First-principles data

Crystal  Case  Functional  Remark  Mean initial-state ΔEB(O 1s) relative to the same atoms with no defect [eV]
am-InGaZnO4  13 O atoms (those within 4 Å of the defect) at an O vacancy (charge +2; the missing O was bonded to 1 In, 1 Ga and 1 Zn; nearest metals Ga at 2.3 Å, In at 2.5 Å, Zn at 2.7 Å, Ga at 2.7 Å and Ga at 3.2 Å)  r2SCAN  not checked against measurements; a learned potential made the glass; without the cell's charged background, about 0.2 eV higher per unit of positive charge  0.26